Simulation summary

- cubic Hg₇Sn (Fm3̄m): r2SCAN density 12.33 g/cm³, mean distance to the nearest neighbour 3.310 Å, lattice constant a 9.361 Å, mean distance from the Hg site to its 12 nearest neighbours 3.310 Å
- orthorhombic GeTiO₄ (Pmc2₁): revTPSS computed smallest direct gap 3.109 eV
- Ba2CaB2O6 (C2/m): PBEsol static dielectric constant 12.7
- KAlSi (P-6m2): GAM elastic Debye temperature 387.3 K
- orthorhombic ordered Sn₀.₇₅Si₀.₂₅ (Pmma): LDA formation energy 0.10 eV per atom
- orthorhombic Hf₂N₂S (Immm): RS-DDH computed smallest direct gap 3.075 eV
- cubic NiPt₃Si₈ (Pm3̄m): MACE-MPA-0 (machine-learned potential) volume 15.7 Å³ per atom
- Ga4PAs2Sb (Amm2): LDA volume 22.9 Å³ per atom
- KCdClBr2 (P21/m), on the lattice of RbCdClBr2: r2SCAN (remark: without LO-TO splitting) highest zone-center phonon 238 cm⁻¹
- orthorhombic Zr₃In (Pmmm): HSE06 lowest optical phonon at the zone centre (negative if imaginary) 108.3 cm⁻¹
- NbRuCu4 (F-43m): MACE-MPA-0 (machine-learned potential) volume 13.0 Å³ per atom
- tetragonal Ti₂NbB₂ (P4/mbm), keeping the Ti₂VB₂ lattice: r²SCAN+SOC density of states within about 0.2 eV of the Fermi level 0.778 states/eV per atom
- cubic niobium (Nb) (Im3̄m), (001) biaxial strain, ε = +2%: MS2 density of states within about 0.2 eV of the Fermi level 1.585 states/eV per atom, mean Fermi velocity 5.257 10⁵ m/s
- cubic CuTeF₆ (Fm3̄m): PBEsol density of states within about 0.2 eV of the Fermi level 0.201 states/eV per atom, shear modulus (Hill average) 22.95 GPa, Young's modulus (Hill average) 62.57 GPa, elastic constant C11 142.3 GPa, elastic constant C12 42.96 GPa, elastic constant C44 12.88 GPa
- Ga3PAs2 (Pmm2): PET-OMat-S+D3(BJ) (machine-learned potential) volume 22.0 Å³ per atom
- tetragonal thallium tungstate (Tl₂WO₄) (I4̄2m): HSE12 computed band gap 3.69 eV
- monoclinic SrCaNBr (P2/m): PBEsol (remark: doubtful) electron effective mass 0.56 electron masses
- rhombohedral KAg₂SbCl₆ (R3̄): PET-MAD-S 1.6 (machine-learned potential) lowest optical phonon at the zone centre (negative if imaginary) 33.48 cm⁻¹
- YAl3N4 (I-42m): SevenNet-l3i5 (machine-learned potential) volume 12.4 Å³ per atom
- MgPd2Ga (Fm-3m): PET-OMAD-S (machine-learned potential) shear modulus (Hill average) 24.61 GPa, Young's modulus (Hill average) 69.36 GPa, elastic constant C11 131.9 GPa, elastic constant C12 125.0 GPa, elastic constant C44 66.33 GPa, Poisson's ratio (Hill average) 0.409
- tetragonal Sr₂Ga₃Al₄Si (P4̄m2): mBEEF (remark: doubtful: it includes the strain energy of another functional's geometry) formation energy -0.34 eV per atom
- monoclinic Ta₂AgPdAl₂ (C2/m): SevenNet-l3i5 (machine-learned potential) (remark: without LO-TO splitting) highest zone-center phonon 481 cm⁻¹
- triclinic Mg₂ZnCd₃Se₆ (P1): PET-OMat-S (machine-learned potential) shear modulus (Hill average) 16.89 GPa, Young's modulus (Hill average) 45.08 GPa, highest zone-centre vibration of the computed cell 271.0 cm⁻¹, energy of mixing from MgZn2Se3 and MgCd2Se3 in the Cmc21 structure 3.278 meV/atom, Poisson's ratio (Hill average) 0.334, longitudinal speed of sound in a polycrystal 3.837 km/s
- monoclinic AgAlGeSe₂S₂ (C2): MACE-MPA-0 (machine-learned potential) formation energy -0.52 eV per atom
- L21-Ni₂TiAl: LDA volume 12.0 Å³ per atom
- tetragonal AgLu₂AsSe₂ (I4̄m2): HSE06 computed smallest direct gap 2.499 eV
- orthorhombic HfScCoNi (Amm2): PBEsol formation energy -0.40 eV per atom
- monoclinic AuSn₂Bi₃ (Cc): HSE06 density of states within about 0.4 eV of the Fermi level 0.170 states/eV per atom
- PdCu3 (R-3m): PBEsol density of states within about 0.4 eV of the Fermi level 0.388 states/eV per atom
- rhombohedral Ga₂Al₅Sb₇ (R3m): PBEsol electron effective mass 0.09 electron masses
- tetragonal CsLiMgTe₂ (I4̄m2): PBEsol elastic constant C13 11.63 GPa, elastic constant C33 28.78 GPa, elastic constant C44 11.30 GPa, Poisson's ratio (Hill average) 0.236, longitudinal speed of sound in a polycrystal 2.912 km/s, transverse speed of sound in a polycrystal 1.710 km/s
- PbAg2Se2 (P-3m1): HSE06 density 7.780 g/cm³, mean distance to the nearest neighbour 2.829 Å, lattice constant a 4.430 Å, lattice constant c 7.293 Å, mean distance from the Pb site to its 6 nearest neighbours 3.094 Å